We ran r²SCAN+rVV10 on the reaction Mo(CO)6 → Mo(CO)6* (between the inhibitors) at a full inhibitor layer of (dimethylamino)trimethylsilane (bound by SiMe3(NMe2) → SiC5H14N* + ½ H2; 2.0 per nm²) on clean (110) facet of W (1.48 nm² periodic slab model) (remark: not checked against measurements; the inhibitors move aside, over an unknown barrier; the top may be a constrained point on the way into the layer) and found that its transition-state energy (relative to the separated reactants) is -0.55 eV.

When the reaction [C2F3O2]* + Hf(NMe2)4 → NMe2* + [C2F3O2]Hf(NMe2)3* (Hf(NMe2)4 = tetrakis(dimethylamido)hafnium) at a full inhibitor layer of CF3COOH (bound by CF3COOH → C2O2F3* + ½ H2; 6.3 per nm²) on clean (0001) facet of Ru (1.57 nm² periodic slab model) is calculated with r²SCAN+rVV10 (remark: not checked against measurements; from a constrained structure, not a true saddle; its electronic state is in doubt), the transition-state energy (relative to the separated reactants) is 4.78 eV.

When the reaction Ru(tmm)(CO)3 → Ru(tmm)(CO)2* + CO (Ru(tmm)(CO)3 = tricarbonyl(trimethylenemethane)ruthenium) at a full inhibitor layer of bis(dimethylamino)dimethylsilane (bound by SiMe2(NMe2)2 + H* → SiC4H12N* + C2H7N; 2.3 per nm²), less one molecule per cell, on hydroxylated m-ZrO2(-111), bridging OH coverage 4.5 nm⁻² (1.33 nm² periodic slab model) is calculated with r²SCAN+rVV10 (remark: not checked against measurements; an unconfirmed saddle), the transition-state energy (relative to the separated reactants) is 0.58 eV, the activation barrier (from the adsorbed state) is 1.59 eV and the shift of the transition-state energy by the inhibitor (inhibited less uninhibited surface, each at its best site) is -0.12 eV.

We ran HSE06-D3(BJ)//r²SCAN+rVV10 on the reaction O-H* + Ru(EtCp)(NC4H4) → O-Ru(EtCp)* + pyrrole (Ru(EtCp)(NC4H4) = (ethylcyclopentadienyl)(pyrrolyl)ruthenium) at a full inhibitor layer of (dimethylamino)trimethylsilane (bound by SiMe3(NMe2) + H* → SiC3H9* + C2H7N; 0.7 per nm²) on methylated amorphous SiO2 (a model of SiOCH), with 2.8 Si-CH3 and 1.4 OH per nm² (1.45 nm² cell) (remark: not checked against measurements; from a constrained structure, not a true saddle; one patch of a glass that a learned potential made; the slab may have a lower form; the true top may be higher) and found that its transition-state energy (relative to the separated reactants) is 0.41 eV, its activation barrier (from the adsorbed state) is 1.16 eV and its shift of the transition-state energy by the inhibitor (inhibited less uninhibited surface, each at its best site) is 0.20 eV.

When the reaction B-N + HF → B-F + H-N of one molecule with one B-N bond in sp²-bonded a-BN (single 1.48 Å bond picked for low TS energy, attacked B 3-fold coordinated by N, leaving N 3-fold coordinated by B with its other bonds at 102° and 143° to this one) is calculated with r²SCAN on r²SCAN+rVV10 geometries (remark: barely checked against measurements; the glass is a bond-switching model; probably about 0.2 eV too low, to judge by coupled cluster on molecules; the highest of 2 saddles; the H passes by way of another atom), the transition-state energy (relative to the free gas and the empty glass) is -0.35 eV and the activation barrier (from the molecule's lowest state beside the bond) is 0.06 eV.

We ran PBE0-D3(BJ) on r²SCAN+rVV10 geometries on the reaction B-O + NH3 → B-NH2 + H-O of one molecule with one B-O bond in borophosphosilicate glass with three B and two P to 14 Si (modelled as Si28B6P4O75) (mean over 3 typical bonds) (remark: barely checked against measurements; the glass is a bond-switching model; probably about 0.2 eV too low, to judge by coupled cluster on molecules) and found that its transition-state energy (relative to the free gas and the empty glass) is 0.98 eV.

We ran ωB97M-V//r²SCAN+rVV10 on the reaction O-H* + Mo(NtBu)2(NMe2)2 → O-Mo(NtBu)2(NMe2)* + HNMe2 (Mo(NtBu)2(NMe2)2 = bis(tert-butylimido)bis(dimethylamido)molybdenum) at a full inhibitor layer of aniline (bound by aniline + OH* → C6H6N* + H2O; 4.5 per nm²), less one molecule per cell, on amorphous Al2O3 with 7.2 OH per nm² (1.11 nm² cell) (remark: not checked against measurements; from a constrained structure, not a true saddle; one patch of a glass that a learned potential made; the slab has a lower form) and found that its transition-state energy (relative to the separated reactants) is 5.13 eV and its shift of the transition-state energy by the inhibitor (inhibited less uninhibited surface, each at its best site) is 6.38 eV.

When the reaction MoO2Cl2 → MoO2Cl2* (between the inhibitors) at a full inhibitor layer of ethanol (bound by EtOH → C2H5O* + ½ H2; 5.9 per nm²) on clean (110) facet of Mo (1.54 nm² periodic slab model) is calculated with rev-vdW-DF2//r²SCAN+rVV10 (remark: not checked against measurements; the inhibitors move aside, over an unknown barrier; the top may be a constrained point on the way into the layer), the transition-state energy (relative to the separated reactants) is -0.64 eV.

We ran r²SCAN+rVV10 on the reaction Mo(C6H6)2 → Mo(C6H6)* + C6H6 on amorphous Si3N4 with 4.3 NH2 and 4.3 NH per nm² (1.16 nm² cell) (remark: this method missed its lab check on barriers; a lower path may exist; a structure isn't fully relaxed; its edge-sharing tetrahedra may be unusually reactive; one patch of a glass that a learned potential made; the saddle may be that of another motion; the slab has a lower form) and found that its transition-state energy (relative to the separated reactants) is 1.26 eV.

When the reaction O-H* + Ru(EtCp)2 → O-Ru(EtCp)* + EtCpH (Ru(EtCp)2 = bis(ethylcyclopentadienyl)ruthenium) at a full inhibitor layer of acetic acid (bound by AcOH + OH* → C2H3O2* + H2O; 4.1 per nm²), less one molecule per cell, on a-TiO2 with a surface OH coverage of 4.1 per nm² (1.46 nm² periodic slab model) is calculated with HSE06-D3(BJ)//r²SCAN+rVV10 (remark: not checked against measurements; an unconfirmed saddle; one patch of a glass that a learned potential made), the transition-state energy (relative to the separated reactants) is 1.09 eV, the activation barrier (from the adsorbed state) is 2.37 eV and the shift of the transition-state energy by the inhibitor (inhibited less uninhibited surface, each at its best site) is 0.76 eV.

When the reaction Si-O + H2O → Si-OH + H-O of one molecule with one Si-O bond in OH-containing amorphous SiO2 (OH/Si molar ratio 1/6, cell composition Si36O75H6) (single site chosen for a low-energy product: bond length 1.62 Å, Si under attack with 4 O neighbors, departing O with 2 Si neighbors and a bond angle of 152°) is calculated with rev-vdW-DF2 on r²SCAN+rVV10 geometries (remark: barely checked against measurements; the glass is a bond-switching model; probably about 0.2 eV too low, to judge by coupled cluster on molecules), the transition-state energy (relative to the free gas and the empty glass) is 0.74 eV and the activation barrier (from the molecule's lowest state beside the bond) is 1.48 eV.

We ran rev-vdW-DF2//r²SCAN+rVV10 on the reaction Ru(tmm)(CO)3 → Ru(tmm)(CO)2* + CO* (Ru(tmm)(CO)3 = tricarbonyl(trimethylenemethane)ruthenium) at a full inhibitor layer of trichloro(propyl)silane (bound by Si(nPr)Cl3 → SiC3H7Cl2* + Cl*; 1.7 per nm²) on clean TiN(100) surface (1.78 nm² periodic slab model) (remark: not checked against measurements; from a constrained structure, not a true saddle) and found that its transition-state energy (relative to the separated reactants) is 0.64 eV, its activation barrier (from the adsorbed state) is 1.53 eV and its shift of the transition-state energy by the inhibitor (inhibited less uninhibited surface, each at its best site) is 0.94 eV.

We ran rev-vdW-DF2//r²SCAN+rVV10 on the reaction N-H* + Hf(NO3)4 → N-Hf(NO3)3* + HNO3 on AlN(0001), with NH2 on three in four of the top Al atoms and NH3 on the rest (1.00 nm² cell) (remark: r2SCAN+rVV10 missed its lab check on barriers; a higher saddle may lie on the way; the polar slab has an unscreened field) and found that its transition-state energy (relative to the separated reactants) is 1.16 eV.

We ran rev-vdW-DF2//r²SCAN+rVV10 on the reaction O-H* + HfCpCl3 → O-Hf(C5H5)Cl2* + HCl (HfCpCl3 = trichloro(cyclopentadienyl)hafnium) on amorphous Ta2O5 with 4.7 OH per nm² (1.27 nm² cell) (remark: r2SCAN+rVV10 missed its lab check on barriers; one patch of a glass that a learned potential made; other bonds change too; the slab has a lower form) and found that its transition-state energy (relative to the separated reactants) is -0.87 eV.

When the reaction Si-C + H2O → Si-OH + H-C of one molecule with one Si-C bond in amorphous SiC:H dielectric whose H atomic fraction is 42% (represented by Si40C44H60) (at one typical 1.88 Å bond of the attacked SiC4 unit, leaving-group C attached to 2 H and 2 Si, its other bonds at 107°, 108° and 111° to this one) is calculated with r²SCAN on r²SCAN+rVV10 geometries (remark: barely checked against measurements; the glass is a bond-switching model; probably about 0.2 eV too low, to judge by coupled cluster on molecules), the transition-state energy (relative to the free gas and the empty glass) is 2.73 eV and the activation barrier (from the molecule's lowest state beside the bond) is 2.98 eV.

We ran HSE06-D3(BJ)//r²SCAN+rVV10 on the reaction O-H* + HfCl4 → O-HfCl3* + HCl at a full inhibitor layer of 3-hexyne (bound by hexyne + H* → C6H11*; 2.5 per nm²) on amorphous HfO2 with 6.7 OH per nm² (1.19 nm² cell) (remark: not checked against measurements; includes a rearrangement of the surface; one patch of a glass that a learned potential made) and found that its transition-state energy (relative to the separated reactants) is -0.42 eV, its activation barrier (from the adsorbed state) is 1.19 eV, its shift of the transition-state energy by the inhibitor (inhibited less uninhibited surface, each at its best site) is 1.35 eV, its reaction energy (from the separated reactants to the adsorbed products) is -0.55 eV and its reaction energy (from the separated reactants to the separated products) is -0.41 eV.

When the reaction Ru(tmm)(CO)3 → Ru(tmm)(CO)2* + CO (Ru(tmm)(CO)3 = tricarbonyl(trimethylenemethane)ruthenium) at a full inhibitor layer of butylphosphonic acid (bound by BuPO3H2 + H* → PC4H10O3* + H2; 5.1 per nm²), less one molecule per cell, on silicon (100) surface, 2×1 dimer reconstruction, with one hydrogen atom on each dimer atom (1.18 nm² periodic slab model) is calculated with HSE06-D3(BJ)//r²SCAN+rVV10 (remark: not checked against measurements; from a constrained structure, not a true saddle), the transition-state energy (relative to the separated reactants) is 5.80 eV, the activation barrier (from the adsorbed state) is 6.34 eV and the shift of the transition-state energy by the inhibitor (inhibited less uninhibited surface, each at its best site) is 4.61 eV.

We ran PBE0-D3(BJ) on r²SCAN+rVV10 geometries on the reaction Si-C + H2 → Si-H + H-C of one molecule with one Si-C bond in carbon-bridged OSG (SiCOH) with bridging CH2:O = 1:3 (model Si32C16O48H32) (one bond selected for low E_product, r = 1.87 Å, θ(Si–C–X) = 107°/111°/116°, nearest neighbors of attacked Si: 2 O and 2 C, of leaving C: 2 H and 2 Si) (remark: barely checked against measurements; the glass is a bond-switching model; other bonds change too; probably about 0.2 eV too low, to judge by coupled cluster on molecules) and found that its transition-state energy (relative to the free gas and the empty glass) is 2.75 eV and its activation barrier (from the molecule's lowest state beside the bond) is 2.90 eV.

When the reaction Hf(NMe2)4 → C8H23HfN4* + H* (by C-H scission; Hf(NMe2)4 = tetrakis(dimethylamido)hafnium) at a full inhibitor layer of thiophene (bound by thiophene → C4H3S* + ½ H2; 4.7 per nm²) on bare Cu(111) (1.48 nm² cell) is calculated with r²SCAN+rVV10 (remark: not checked against measurements; an unconfirmed saddle; the inhibitors move aside, over an unknown barrier), the transition-state energy (relative to the separated reactants) is 1.26 eV and the activation barrier (from the adsorbed state) is 1.87 eV.

We ran HSE06-D3(BJ)//r²SCAN+rVV10 on the ligand transfer F* + TiCl4 → Cl* + TiFCl3, which hands Cl to a top Zn atom (originally bonded to 4 F and 1 O) on fluorine-passivated wurtzite ZnO(10-10) with 11.9 fluorine atoms per nm² (in-plane supercell area: 1.34 nm2) (remark: r2SCAN+rVV10 missed its lab check on barriers; a higher saddle may lie on the way; a lower path may exist; the barrier may be largely the molecule's release from another site; the saddle covers only part of the step; the surface is metastable, as it has a lower form) and found that its transition-state energy (relative to the separated reactants) is -0.67 eV and its reverse barrier (from an intermediate) is 0.91 eV.

We ran r²SCAN+rVV10 on the reaction MoOCl4 → MoOCl3* + Cl* on bare Co(0001) (0.84 nm² cell) (remark: this method missed its lab check on barriers; a lower path may exist; its electronic state is in doubt) and found that its transition-state energy (relative to the separated reactants) is -4.01 eV.

When the reaction Ru(tmm)(CO)3 → Ru(tmm)(CO)2* + CO (Ru(tmm)(CO)3 = tricarbonyl(trimethylenemethane)ruthenium) at a full inhibitor layer of acetic acid (bound by AcOH + OH* → C2H3O2* + H2O; 4.1 per nm²), less one molecule per cell, on amorphous MoO3 slab with a surface OH density of 4.1 per nm², modeling the native oxide on molybdenum (1.46 nm² periodic slab model) is calculated with rev-vdW-DF2//r²SCAN+rVV10 (remark: not checked against measurements; a structure isn't fully relaxed; from a constrained structure, not a true saddle; one patch of a glass that a learned potential made; the reference layer relaxed to a lower form), the transition-state energy (relative to the separated reactants) is 1.27 eV, the activation barrier (from the adsorbed state) is 1.75 eV and the shift of the transition-state energy by the inhibitor (inhibited less uninhibited surface, each at its best site) is 0.06 eV.

When the reaction O-H* + WF6 → O-WF5* + HF on disordered RuO2 on Ru(0001) with an OH density of 3.8 nm⁻² (ruthenium native-oxide model) (1.57 nm² periodic slab model) is calculated with r²SCAN+rVV10 (remark: this method missed its lab check on barriers; a lower path may exist; one patch of a glass that a learned potential made), the transition-state energy (relative to the separated reactants) is -0.23 eV.

When the reaction Hf(MeCp)2Me2 → C14H19Hf* + H* (by C-H scission; Hf(MeCp)2Me2 = dimethylbis(methylcyclopentadienyl)hafnium) on clean (111) facet of Pt (1.07 nm² periodic slab model) is calculated with rev-vdW-DF2//r²SCAN+rVV10 (remark: r2SCAN+rVV10 missed its lab check on barriers; a lower path may exist; its electronic state is in doubt), the transition-state energy (relative to the separated reactants) is -1.36 eV.